| compound | symmetry | case | theory | magnetic-ion character at the poorer band edge in DMFT, set to 0 if gapless or if a wide band determines the gap [%] |
|---|---|---|---|---|
| aluminum vanadium selenide AlV2Se4 | P2_1/m | double counting: fixed, kelvin: 600 | r2SCAN+DMFT at 600 K with a fixed double counting | 0.00 |
| manganese arsenide MnAs | Fm-3m | double counting: fixed, kelvin: 600 | r2SCAN+DMFT at 600 K with a fixed double counting | 0.00 |
| thorium cobalt boride ThCo4B | P6/mmm | double counting: fixed, kelvin: 600 | r2SCAN+DMFT at 600 K with a fixed double counting | 0.00 |
| barium manganese oxide Ba4MnO6 | I4/mmm | double counting: following, kelvin: 600 | r2SCAN+DMFT at 600 K | 44 |
| iron cobalt antimonide FeCoSb | F-43m | double counting: fixed, kelvin: 600 | r2SCAN+DMFT at 600 K with a fixed double counting | 0.00 |
| Sr2MnO3I | P4/nmm | double counting: following, kelvin: 600 | r2SCAN+DMFT at 600 K | 58 |